With vdW-DF-C09, we obtain for an As substitutional on O (next to 2 V) in hafnium pyrovanadate (Pa-3, #205) (1 of 28 replaced) a total spin moment per cell of 1 Bohr magnetons and a largest atomic spin magnetic moment of 0.740 Bohr magnetons.

With optB88-vdW, we obtain for Cu substituting for Mg (site 2 of 3) in Mg5Zn3O8 (R-3m) (20% Cu) a total spin moment per cell of 1 Bohr magnetons and a largest atomic spin magnetic moment of 0.560 Bohr magnetons.

With r2SCAN+D3(BJ), we obtain for a Ru substitutional on Al in 3R-copper aluminum oxide (1 of 7 replaced) a total spin moment per cell of 1 Bohr magnetons and a largest atomic spin magnetic moment of 0.690 Bohr magnetons.

Calculations on a Mg substitutional on Al (next to 4 P) in Al3InP3Sb (R3m, #160) (1 of 12 replaced) with DFT-PBEsol (remark: doubtful: the moment doesn't fit the electron count, so bands are partly filled on this k-mesh) yield a total spin moment per cell of 0.553 Bohr magnetons and a largest atomic spin magnetic moment of 0.054 Bohr magnetons.

Calculations on a Te substitutional on As in AsBaO5Pd (C2/c, #15) (1 of 4 replaced) with MGGAC (remark: doubtful) yield a total spin moment per cell of 0.332 Bohr magnetons and a largest atomic spin magnetic moment of 0.120 Bohr magnetons.

Calculations on a neutral As vacancy (site 5 of 5) in In2Ga4PAs5 (Cm) (36-atom cell) with r2SCAN0 (remark: doubtful) yield a total spin moment per cell of 0.500 Bohr magnetons and a largest atomic spin magnetic moment of 0.067 Bohr magnetons.

With r2SCAN+D3(BJ), we obtain for a Nb substitutional on Mg in chalcopyrite magnesium silicon arsenide (1 of 16 replaced) a total spin moment per cell of 3 Bohr magnetons and a largest atomic spin magnetic moment of 1.651 Bohr magnetons.

With r2SCAN+D3(BJ), we obtain for neutral interstitial Na in F6IrNaRb (P312, #149) (periodic cell with 27 atoms) a total spin moment per cell of 2 Bohr magnetons and a largest atomic spin magnetic moment of 0.404 Bohr magnetons.